| Formula | Method | Result |
|---|---|---|
| monoclinic InGa₃N₄(010) [wurtzite (11-20)] covered by monoclinic Al₂O₃(100) | r2SCAN+rVV10 with HSE06 band edges | VBO (Al₂O₃ − InGa₃N₄) -1.47 eV; CBO (Al₂O₃ − InGa₃N₄) 2.98 eV |
| tetragonal Bi₂O₂Te(112) with an orthorhombic Y₃GaO₆(110) overlayer | r2SCAN+rVV10 | ideal work of separation 1.07 J/m^2; minimum distance across the interface d_min 2.26 Å; potential step due to the interface dipole -0.72 eV |